Simulation summary

r²SCAN predicts that the (111) surface plane of VO (vanadium monoxide) (space group Cmcm, orthorhombic) has a surface energy of 1.81 J/m2. r2SCAN+rVV10 gives the (1-10) surface plane of HgIn6Te4 (space group P-1, triclinic) (remark: perhaps lowered by a distortion) a surface energy of 0.36 J/m2. GGA-PBEsol predicts that the (010) surface plane of Ba3Pd2S (space group Cmmm, orthorhombic) has a surface energy of 0.29 J/m2. r²SCAN predicts that the (103) surface plane of VRuB4 (space group Pmmn, orthorhombic) has a surface energy of 3.09 J/m2. r2SCAN+rVV10 predicts that the (110) surface of In2SeS2 (space group I41md) has a surface energy of 0.46 J/m2. r²SCAN predicts that the (120) surface plane of K2SnSi3O9·H2O (space group P212121, orthorhombic) (remark: may be polar) has a surface energy of 1.10 J/m2. r2SCAN+rVV10 gives the (101) surface of K3NaMg2Si2O8 (space group P-4) (remark: perhaps lowered by a distortion) a surface energy of 0.98 J/m2. r²SCAN gives the (20-1) surface plane of cuspidine-type Gd4Ga2O9 a surface energy of 1.15 J/m2. r2SCAN+rVV10 gives the (111) surface plane of YAlSeS2 (space group Pnma, orthorhombic) a surface energy of 0.79 J/m2. r²SCAN gives the (01-12) surface of La8Pt3Te5 (space group R-3m) a surface energy of 0.54 J/m2. GGA-PBEsol predicts that the (110) surface plane of antifluorite diiridium phosphide has a surface energy of 2.23 J/m2. r²SCAN predicts that the (103) surface plane of TaSi2 (tantalum disilicide) (space group I4/mmm, tetragonal) has a surface energy of 2.03 J/m2. r2SCAN+rVV10 gives the (01-13) surface plane of Li5Au5Sb (space group P3m1, trigonal) a surface energy of 0.87 J/m2. r²SCAN gives the (01-13) surface plane of Mg2AsI3Br4 (space group P-3, trigonal) a surface energy of 0.09 J/m2. r²SCAN gives the (100) surface plane of BeAl2SiAs4 (space group I-4, tetragonal) a surface energy of 1.20 J/m2. r²SCAN predicts that the (02-21) surface of TaMo2 (space group P-3m1) has a surface energy of 3.20 J/m2. r²SCAN predicts that the (0001) surface plane of LiTi2CO2 (space group P-3m1, trigonal) has a surface energy of 1.04 J/m2. r2SCAN+rVV10 gives the (110) surface plane of BiIn2S4 (space group P4/nnc, tetragonal) a surface energy of 0.43 J/m2. r2SCAN+rVV10 predicts that the (01-12) surface of LiBiSe2 (space group P3m1) has a surface energy of 0.40 J/m2. r²SCAN gives the (100) surface plane of MnCo2As (space group Fm-3m, cubic) a surface energy of 1.25 J/m2. r2SCAN+rVV10 predicts that the (001) surface plane of FeSeS (space group P21/c, monoclinic) (spin polarisation off) has a surface energy of 1.13 J/m2. r²SCAN predicts that the (011) surface plane of Rh2PdSi (space group Pnma, orthorhombic) has a surface energy of 1.87 J/m2. r²SCAN predicts that the (112) surface plane of HfZrAl5Si (space group Pmm2, orthorhombic) has a surface energy of 1.57 J/m2. r²SCAN predicts that the (310) surface of Li3AuZnAlAs3 (space group C2221) has a surface energy of 0.55 J/m2.